Calculated properties

AuAsSn2O6 (Pmm2) was studied in MACE-MPA-0 (machine-learned potential), where its energy of formation equals -1.10 eV/atom. Ru$_2$ThSi$_2$ (I4/mmm, #139) was studied in PBEsol, where its energy of formation equals -0.96 eV/atom. Within LDA, TiYLu2O6 (R32) (remark: doubtful: it includes the strain energy of another functional's geometry) is found to have an energy of formation of -3.42 eV/atom. AuAgI$_2$ (P3m1, #156) was studied in r2SCAN+D4 (remark: doubtful: it includes the strain energy of another functional's geometry), where its energy of formation equals -0.26 eV/atom. Within PBE, GaInNSb (R3m, #160) (remark: doubtful: it includes the strain energy of another functional's geometry) is found to have an energy of formation of 0.17 eV/atom. Al$_7$Co$_4$Pt (Pmmm, #47) was studied in r2SCAN (remark: doubtful: it includes the strain energy of another functional's geometry), where its energy of formation equals -0.36 eV/atom. AlGa$_2$N$_2$As (P3m1, #156) was studied in PBEsol, where its energy of formation equals -0.31 eV/atom. Within r2SCAN, ZrSrO$_3$ (Pnma, #62) (remark: doubtful: it includes the strain energy of another functional's geometry) is found to have an energy of formation of -3.64 eV/atom. Measurements on it find a formation enthalpy of -1767.3 kJ/mol (298 K).